Computed values

When an inhibitor layer of butylamine (bound by BuNH2 + OH* → C4H10N* + H2O) on amorphous HfO₂ surface bearing 6.7 OH groups per nm² (1.19 nm² supercell, coverage of 0.8 molecules/nm²) is calculated with r2SCAN+rVV10 (remark: one patch of a glass that a learned potential made), the average N-Hf bond length to the surface is 2.29 angstrom, the mean net Bader charge of the largest adsorbed fragment per molecule is -0.62 e and the Δμ per cell vs. the uninhibited surface (positive for positive end outward) is 0.02 e Å.